At the DFT-r2SCAN level, monoclinic CoGe [C2/m, #12] shows a work of adhesion to Zn(0001) by r2SCAN of 1.70 J/m², an energy of the interface with Zn(0001) by r2SCAN of 0.39 J/m² and a wetting ratio with Zn(0001) by r2SCAN of 2.178. At the DFT-r2SCAN level, cubic HfTa3C4 [Pm-3m, #221] shows a work of adhesion to Zn(0001) by r2SCAN of 0.94 J/m² and a wetting ratio with Zn(0001) by r2SCAN of 1.21. According to DFT-r2SCAN, MoNiP2 [P63/mmc] has a work of adhesion to Zn(0001) by r2SCAN of 1.27 J/m² and a wetting ratio with Zn(0001) by r2SCAN of 1.629. According to DFT-r2SCAN, MnGa2 [P4/mmm] has a work of adhesion to Zn(0001) by r2SCAN of 1.65 J/m² and a wetting ratio with Zn(0001) by r2SCAN of 2.114. According to DFT-r2SCAN, corundum-type Cr2O3 (partner: Zn(0001), face: (0 1 2)) has a work of adhesion to Zn(0001) by r2SCAN of 0.72 J/m², a wetting ratio with Zn(0001) by r2SCAN of 0.925 and an energy of the interface with Zn(0001) by r2SCAN of 1.30 J/m². According to DFT-r2SCAN, hexagonal Hf3Ta2Ge3 [P63/mcm, #193] (partner: Zn(0001), face: (1 1 1)) has a work of adhesion to Zn(0001) by r2SCAN of 2.10 J/m² and a wetting ratio with Zn(0001) by r2SCAN of 2.697. According to DFT-r2SCAN, cubic Ta3VC4 [Pm-3m, #221] (partner: Zn(0001)) has a work of adhesion to Zn(0001) by r2SCAN of 1.02 J/m² and a wetting ratio with Zn(0001) by r2SCAN of 1.308. According to DFT-r2SCAN, ZrCuSiAs [P4/nmm] has a work of adhesion to Zn(0001) by r2SCAN of 1.53 J/m². According to DFT-r2SCAN, triclinic Mo9Ni7P6 [P-1, #2] (partner: Zn(0001), face: (0 1 0)) has a work of adhesion to Zn(0001) by r2SCAN of 2.32 J/m² and a wetting ratio with Zn(0001) by r2SCAN of 2.977. According to DFT-r2SCAN, orthorhombic ZrGe2 [Cmcm, #63] has a work of adhesion to Zn(0001) by r2SCAN of 1.10 J/m², an energy of the interface with Zn(0001) by r2SCAN of 0.58 J/m² and a wetting ratio with Zn(0001) by r2SCAN of 1.419. At the DFT-r2SCAN level, cubic TiTa3C4 [Pm-3m, #221] shows a work of adhesion to Zn(0001) by r2SCAN of 1.00 J/m² and a wetting ratio with Zn(0001) by r2SCAN of 1.28.